When Sr4Zr2SnPbO12 [#83] is calculated with DFT-PBE (remark: doubtful: the cell and its end members may not have kept one structure), the E_mix (ref. Sr2ZrSnO6 and Sr2ZrPbO6, both P4/mbm) is 1.743 meV per atom.